Simulation summary

Formula, Symmetry, System, Theory, Remark, Result, observed
orthorhombic RhIrMo2, "Cmmm, orthorhombic", -, r²SCAN, -, lattice constant a 5.487 Å; lattice constant b 7.784 Å; lattice constant c 2.739 Å; density 13.83 g/cm³; mean distance to the nearest neighbour 2.739 Å, -
monoclinic Zn4CuPd, "C2/m, monoclinic", -, GGA-PBEsol, without LO-TO splitting, highest zone-center phonon 225 cm⁻¹, -
rhombohedral W3Fe5, "R32, rhombohedral", -, GGA-PBEsol, without LO-TO splitting, highest zone-center phonon 312 cm⁻¹, -
trigonal Cu2InLaO4, "P-3m1, trigonal", -, HSE, -, theoretical smallest direct gap 2.399 eV, -
rhombohedral ordered In0.8Al0.2As0.6Sb0.4, "R3m, rhombohedral", -, r²SCAN, -, volume 29.9 Å³ per atom, -
tetragonal AuAg, "P4/nmm, tetragonal", -, WC, -, density of states within about 0.2 eV of the Fermi level 0.294 states/eV per atom, -
Pb4SnS3Se2, I4mm, -, PET-OMAD-S (machine-learned potential), -, volume 26.4 Å³ per atom, -
trigonal Mo3TiSe2Te6, "P3m1, trigonal", uniaxial strain ε = +2% along [1-100], rVV10, -, volume 25.9 Å³ per atom, -
cubic ZnCdPdSc, "F-43m, cubic", -, MACE-MPA-0 (machine-learned potential), -, volume 17.9 Å³ per atom, -
orthorhombic ordered Ge0.25Si0.75, "Cmcm, orthorhombic", -1.5% biaxial strain parallel to (001), MS2, -, theoretical smallest direct gap 0.802 eV, -
hexagonal Fr3OI, "P63/mmc, hexagonal", -, GGA-PBEsol, -, shear modulus (Hill average) 5.67 GPa; Young's modulus (Hill average) 14.51 GPa; elastic constant C11 20.92 GPa; elastic constant C12 6.96 GPa; elastic constant C13 3.69 GPa; elastic constant C33 29.15 GPa, -
AlAs, -, -, r2SCAN0, -, theoretical band gap 2.95 eV, "band gap 2.15 eV (zinc blende, 300 K, indirect)"
hexagonal IrB3, "P-6m2, hexagonal", -, r²SCAN, -, phonon-limited resistivity at 300 K 16.5 μΩ cm, -
defect chalcopyrite Ga2ZnSe4, -, -, LDA, -, formation energy -0.61 eV per atom, -
monoclinic ordered AgAlSe0.5S1.5, "C2, monoclinic", -, r²SCAN, -, volume 22.0 Å³ per atom, -
orthorhombic ordered Cd0.5Zn0.5S, "Pmn21, orthorhombic", -, r²SCAN, without LO-TO splitting, highest zone-center phonon 321 cm⁻¹, -
tetragonal ZnAu6Mo, "P4/mmm, tetragonal", -, MACE-MPA-0 (machine-learned potential), -, volume 17.4 Å³ per atom, -
scheelite WCaO4, -, uniaxial strain ε = -3% along [001], HSE06+BSE, -, binding energy of the lowest direct exciton 1.433 eV; energy of the lowest bright exciton 4.640 eV; refractive index at 589 nm with excitons 2.031, "unstrained WCaO4 (tetragonal, I41/a): refractive index 1.92 (anisotropic)"
hexagonal GaCuHf, "P-6m2, hexagonal", -, r2SCAN+rVV10+SOC, -, theoretical band gap 0.00 eV, -
monoclinic ordered In0.25Ga0.25Al0.5Sb0.75As0.25, "Cm, monoclinic", -, PET-OMat-S (machine-learned potential), -, formation energy -0.19 eV per atom, -
trigonal W2VNb3, "P3m1, trigonal", -, TPSS, doubtful: it includes the strain energy of another functional's geometry, energy of mixing from V2W and Nb2W in the P-3m1 structure 29.61 meV/atom, -
tetragonal AlB2N3, "P-4m2, tetragonal", +1% biaxial strain parallel to (001), r2SCAN+D3(BJ), -, "energy relative to the unstrained cell 2.664 meV/atom; mean in-plane stress, positive in tension 6.359 GPa", -
orthorhombic NiMo, "Pmma, orthorhombic", -, PET-MAD-S 1.6 (machine-learned potential), -, lowest optical phonon at the zone centre (negative if imaginary) 87.11 cm⁻¹, -
InP, -, strained +1.2% in shear between [110] and [001], r²SCAN, -, lowest optical phonon at the zone centre (negative if imaginary) 294.8 cm⁻¹; mean lattice thermal conductivity at 300 K 72.32 W/(m K); mean lattice thermal conductivity at 300 K with a single isotope of each element 73.08 W/(m K), unstrained InP (F-43m): thermal conductivity 67 W/(m K) (298 K)
Cs2NaInH6, Fm-3m, -, PBEsol+D3(BJ)-ATM, -, volume 15.8 Å³ per atom, -
tetragonal AuLa2LiO2Te2, "P-4m2, tetragonal", -0.75% biaxial strain parallel to (001), r2SCAN+D3(BJ), -, "energy relative to the unstrained cell 0.952 meV/atom; mean in-plane stress, positive in tension -0.962 GPa", -
Ti3In, I4/mmm, -, r²SCAN, -, lattice constant a 4.052 Å; lattice constant c 8.771 Å; density 5.961 g/cm³; mean distance to the nearest neighbour 2.865 Å, -
rhombohedral InRh2Fe, "R-3m, rhombohedral", +1% biaxial strain parallel to (0001), mBEEF, not the ground state, density of states within about 0.4 eV of the Fermi level 0.651 states/eV per atom; largest spin moment on one atom 3.500 μB, -
monoclinic ordered Li0.2K0.4Rb0.4F, "C2/m, monoclinic", -, DSH, -, theoretical band gap 11.87 eV, -
Al5N2As3, Imm2, -, GGA-PBEsol, -, volume 16.8 Å³ per atom, -
tetragonal AlPd5Hf, "P4/mmm, tetragonal", -, r²SCAN, -, resistivity from phonons at 300 K (in the basal plane) 5.632 μΩ cm; resistivity from phonons at 300 K (along c) 8.493 μΩ cm; electron-phonon coupling constant λ 0.096; electrons' mean free path at 300 K 37.69 nm, -
cubic HfCa6Se2S6, "Fm-3m, cubic", -, rev-vdW-DF2, -, formation energy -2.14 eV per atom, -